Computed values

- triclinic rubidium mercury lead sulfide Rb$_{2}$Hg$_{3}$Pb$_{2}$S$_{8}$ [P$\bar{1}$, triclinic]: DFT (PBEsol) formation energy -0.39 eV/atom
- monoclinic cesium sodium bromide Cs$_{2}$Na$_{3}$Br$_{5}$ [C2/m, monoclinic], lattice fixed to that of Rb$_{2}$Na$_{3}$Br$_{5}$: SCAN (remark: doubtful) hole mass (harmonic mean over directions) 1.387 m_e
- orthorhombic NaSe (disodium diselenide) [Cmce, orthorhombic]: WC calculated band gap 0.85 eV
- orthorhombic intermetallic VFeIrNi [Pmmm, orthorhombic]: r2SCAN meta-GGA (remark: doubtful) net magnetic moment 0.43 μB/atom
- tetragonal cobalt nickel silicide Co$_{4}$NiSi$_{5}$ [P4/m, tetragonal]: DFT (PBEsol) net magnetic moment 0.06 μB/atom
- TaNb2W4Cr [R-3m]: HSE12s calculated band gap 0.00 eV
- tetragonal intermetallic Mg$_{2}$Nb$_{2}$Sc [I4/mmm, tetragonal]: DFT-LDA (remark: doubtful) density of states within about 0.2 eV of the Fermi level 0.786 states/eV per atom
- rhombohedral CdHg$_{2}$S$_{2}$Se [R3m, rhombohedral], (0001) plane strained biaxially by -2.25%, remaining dimensions unchanged: GAM energy relative to the unstrained cell 10.43 meV/atom, mean in-plane stress, positive in tension -2.347 GPa
- TaNbCo5Ni [P4/mmm]: r2SCAN meta-GGA formation energy -0.08 eV/atom
- orthorhombic intermetallic Mn$_{2}$Fe$_{2}$CoNi$_{3}$ [Fmmm, orthorhombic]: PET-OMat-S (machine-learned potential) (remark: doubtful: the cells may differ in a second way, such as a distortion that only some of them made, so their differences needn't come from the stated change) bulk modulus 124 GPa
- RbPrS2 [R-3m]: mBEEF (remark: doubtful: it includes the strain energy of another functional's geometry) formation energy -2.07 eV/atom
- orthorhombic Cd$_{6}$MgS$_{6}$Se$_{2}$Zn [Fmm2, orthorhombic], (010) in-plane biaxial strain of +2.4%: M06-SX calculated smallest direct gap 1.960 eV
- C$_{3}$GaTi$_{4}$ MAX phase, (0001) in-plane biaxial strain of +1%: PET-OMAD-S (machine-learned potential) energy relative to the unstrained cell 2.828 meV/atom, mean in-plane stress, positive in tension 3.839 GPa
- tetragonal SeTe$_{4}$Zn$_{5}$ [I$\bar{4}$, tetragonal], lattice fixed to that of Zn$_{5}$STe$_{4}$: GW (G0W0 from r2SCAN) calculated smallest direct gap 2.526 eV, median energy of the optical transitions 5.726 eV
- hexagonal tin germanide SnGe [P6$_{3}$mc, hexagonal]: GFN1-xTB (tight binding) volume 28.3 Å³/atom
- cubic As$_{3}$PPu$_{4}$ [Pm$\bar{3}$m, cubic], (001) in-plane biaxial strain of +1%: r2SCAN meta-GGA (remark: doubtful: the cells may be in different spin or electronic states, so their differences needn't come from the stated change) net magnetic moment 2.50 μB/atom
- cubic intermetallic ScNi$_{4}$Li [F$\bar{4}$3m, cubic]: DFT (PBEsol) density of states within about 0.2 eV of the Fermi level 0.896 states/eV per atom
- orthorhombic BiSbSiZn [I2$_{1}$2$_{1}$2$_{1}$, orthorhombic]: DFT (PBEsol) volume 28.6 Å³/atom
- tetragonal strontium silver sulfide SrAg$_{2}$S$_{2}$ [I4$_{1}$/amd, tetragonal]: SevenNet-0 (machine-learned potential) (remark: without LO-TO splitting) highest zone-center phonon frequency 311 cm-1
- hexagonal C$_{2}$PbSeZr$_{4}$ [P$\bar{6}$m2, hexagonal]: r2SCAN meta-GGA lattice constant a 3.445 Å, lattice constant c 13.71 Å, density 7.956 g/cm³, mean distance to the nearest neighbour 2.491 Å
- orthorhombic intermetallic SrPd$_{5}$Ga$_{2}$ [Immm, orthorhombic], (100) in-plane biaxial strain of +2.4%: r2SCAN meta-GGA density of states within about 0.2 eV of the Fermi level 0.302 states/eV per atom, energy relative to the unstrained cell 10.68 meV/atom, mean in-plane stress, positive in tension 3.756 GPa
- orthorhombic manganese iron germanide MnFeGe [Pmmn, orthorhombic], (001) in-plane biaxial strain of +2.4%: DFT-LDA energy relative to the unstrained cell 12.92 meV/atom, mean in-plane stress, positive in tension 6.822 GPa
- trigonal barium niobium titanium oxide Ba$_{3}$Nb$_{2}$TiO$_{9}$ [P$\bar{3}$m1, trigonal]: r2SCAN meta-GGA lattice constant a 5.751 Å, lattice constant c 7.044 Å, density 6.500 g/cm³, mean distance to the nearest neighbour 2.196 Å
- Mg2PbZnTe4 [Cm], on the lattice of Mg2CdZnTe4: GW (G0W0 from HSE06) calculated smallest direct gap 2.095 eV